{"compound": "aqueous cleavage of the Si-O bond of Si(OH)2F-OH by F⁻ with NH4⁺", "system": "3 additional explicit water molecules, 1 M preassociated etchant, associative pathway", "method": "r2SCAN-D4/SMD//B3LYP-D4", "remark": "this method missed its lab check; a structure keeps a stray imaginary mode", "G_rel of intermediate 2 (adduct, 25 °C, reference: reactants at infinite separation) [kJ mol⁻¹]": 37.6}